When ordered ZnS0.4Te0.6 (R3m, #160) (-1.5% uniaxial strain along [1-100]) is calculated with PBEsol, the avg. transverse strain ε_T is 0.433 %.

We ran PBEsol on Hf2Si2PI (P4mm, #99) (-1% uniaxial strain along [001]) and found that its avg. transverse strain ε_T is 0.180 %.

When VTiCN (R3m) (-2% uniaxial strain along [1-100]) is calculated with PBEsol, the avg. transverse strain ε_T is 0.484 %.

We ran LDA on Cr2S3 (R-3) (+1.6% uniaxial strain along [0001]) and found that its avg. transverse strain ε_T is -0.455 %.

When InSbSeTe2 (R3m) (-1.5% uniaxial strain along [1-100]) is calculated with PBE+D3(BJ), the avg. transverse strain ε_T is 0.538 %.

When Ru3Co3Ni (R3m, #160) (-1.5% uniaxial strain along [0001]) is calculated with PBEsol, the avg. transverse strain ε_T is 0.305 %.

We ran PBEsol on Ga2AlN3 (P3m1, #156) (+2.4% uniaxial strain along [0001]) and found that its avg. transverse strain ε_T is -0.379 %.

We ran PBEsol on K2HgO2 (I4/mmm) (-0.5% uniaxial strain along [110]) and found that its avg. transverse strain ε_T is 0.077 %.

We ran PBEsol on ordered Mg0.5Zn0.5O (P4mm, #99) (+1.5% uniaxial strain along [001]) and found that its avg. transverse strain ε_T is -0.452 %.

When Hg3STe2 (P3m1) (+0.75% uniaxial strain along [0001]) is calculated with PBEsol, the avg. transverse strain ε_T is -0.241 %.

When ordered In0.75Ga0.25Te0.5Se0.5 (P3m1, #156) (-2% uniaxial strain along [1-100]) is calculated with r²SCAN+D3(BJ), the avg. transverse strain ε_T is 0.521 %.

When TaVC2 (P-6m2) (+1% uniaxial strain along [0001]) is calculated with PBE, the avg. transverse strain ε_T is -0.293 %.

We ran PBE on Li9Ge4 (P6_3/mmc, #194) (+2.4% uniaxial strain along [0001]) and found that its avg. transverse strain ε_T is 0.061 %.

When CdInAlO4 (R3m, #160) (-2% uniaxial strain along [0001]) is calculated with PBE, the avg. transverse strain ε_T is 0.790 %.

We ran PBE+D3(BJ) on BiSb3SeTe5 (R3m) (-3% uniaxial strain along [1-100]) and found that its avg. transverse strain ε_T is 1.029 %.

When YFe3GaBi (P-6m2) (+1.5% uniaxial strain along [1-100]) is calculated with PBEsol, the avg. transverse strain ε_T is -0.348 %.

We ran PBEsol on Hf2CN (R-3m) (+1.5% uniaxial strain along [0001]) and found that its avg. transverse strain ε_T is -0.336 %.

We ran PBEsol on PbSnSeTe (P4/mmm, #123) (+1% uniaxial strain along [110]) and found that its avg. transverse strain ε_T is -0.044 %.

We ran PBEsol on Zr3Ta5C8 (R-3m, #166) (+0.8% uniaxial strain along [0001]) and found that its avg. transverse strain ε_T is -0.203 %.

When Sr2MnCoO6 (P4/mmm, #123) (-2% uniaxial strain along [110]) is calculated with PBEsol, the avg. transverse strain ε_T is 0.596 %.

We ran PBE on SrY2Si2 (P4mm) (-2% uniaxial strain along [001]) and found that its avg. transverse strain ε_T is 0.693 %.

When Sn2PtSe6 (P-3m1, #164) (-2.4% uniaxial strain along [11-20]) is calculated with PBE+D3(BJ), the avg. transverse strain ε_T is 0.902 %.

When Sr2TiNbO6 (P4/mmm, #123) (-1.6% uniaxial strain along [001]) is calculated with PBEsol, the avg. transverse strain ε_T is 0.330 %.

When YScO3 (P6_3/mmc, #194) (+0.8% uniaxial strain along [1-100]) is calculated with PBE, the avg. transverse strain ε_T is -0.268 %.